{"compound": "AlLa2Ge", "space_group": "Amm2, #38", "method": "MACE-MPA-0 (machine-learned potential)", "remark": "without LO-TO splitting", "highest-frequency Γ mode without LO–TO splitting [cm⁻¹]": 235}